First-principles data

When GaAlAsSb in P3m1, no. 156 is calculated with PET-OMAD-S (machine-learned potential), the volume is 26 Å³ per atom. We ran GGA-PBEsol on CuAu-ordered Ga2AsSb (ε_biax = +1% in the (001) plane) and found that its strain normal to the (001) plane is -1.001 %. We ran GGA-PBEsol on an ultrathin sheet of aluminium chloride (AlCl3) (+3% in-plane biaxial strain) and found that its lowest optical phonon at the zone centre (negative if imaginary) is 102.7 cm⁻¹. When Ba3Sn2Te7 in I4/mmm is calculated with r²SCAN, the volume is 38 Å³ per atom. When KH2PO3S in Cm, no. 8 (ε_biax = +2% in the (100) plane) is calculated with GGA-PBEsol, the longest distance from K to its first shell of neighbours is 3.156 Å and the strain normal to the (100) plane is -1.831 %. When CsW3Cl9 in P-3, no. 147 (ε_biax = -0.8% in the (0001) plane) is calculated with r²SCAN, the lattice constant a is 9.576 Å, the lattice constant c is 8.636 Å, the density is 4.860 g/cm³, the mean distance to the nearest neighbour is 2.508 Å, the shortest distance from Cs to its first shell of neighbours is 3.464 Å and the longest distance from Cs to its first shell of neighbours is 3.470 Å. When HfZr2SiO8 in Amm2, no. 38 (lattice parameters set to HfZr2TiO8 values) is calculated with LAK, the mean electron effective mass is 0.84 electron masses. We ran HSE06@PBE on β-quartz silica (uniaxial strain ε = +2% along [0001]) and found that its calculated band gap is 7.5 eV. In the lab, unstrained SiO2 (quartz, P3121) shows a band gap of 9.0 eV (approximate).